scandium-doped wurtzite AlN (16.7% of cation sites), (0001) film, +2% biaxial strain, one Al40Sc8N48 SQS
functional: LDA
remark: not checked against measurements
piezoelectrically stiffened longitudinal sound velocity along the c axis: 9.21 km/s